DFT results

Within M06-SX, Mg4HgS2Se3 [No. 160] (+3.6% shear strain between [11-20] and [0001]) is found to have a theoretical minimum direct band gap of 1.895 eV.
Within RS-DDH+SOC, PbZn4Se2Te3 [No. 160] (on the lattice of CdZn4Se2Te3) is found to have a theoretical minimum direct band gap of 1.446 eV.
Within DD-r²SCANH, vacancy-ordered double perovskite Cs2HfBr6 [Fm-3m] is found to have a theoretical minimum direct band gap of 5.970 eV.
Within HSE06+D3(BJ), Hg2AsI2 [No. 2] is found to have a theoretical minimum direct band gap of 2.332 eV, a hole effective mass mh* harmonically averaged over directions of 0.677 m_e, a Hill shear modulus of 9.69 GPa, a polycrystalline Young's modulus (Hill) of 24.80 GPa, a Poisson's ratio (Voigt–Reuss–Hill average) of 0.280 and a polycrystalline longitudinal elastic wave velocity vl of 2.044 km/s.
Within PBE0, MgZn4Se4Te [No. 44] is found to have a theoretical minimum direct band gap of 2.799 eV.
Mg2Zn2SeTe3 [P-4m2] (on the lattice of Cd2Zn2SeTe3) was studied in PBE0, where its theoretical minimum direct band gap equals 3.074 eV.
ZnCu2SnTe3Se [Cm] was studied in HSEsol (remark: doubtful), where its theoretical minimum direct band gap equals 0.566 eV.
Within HSE06 hybrid DFT, magnesium oxide [No. 156] is found to have a theoretical minimum direct band gap of 5.114 eV. In the lab, MgO (magnesia, Fm-3m) shows a band gap of 7.8 eV.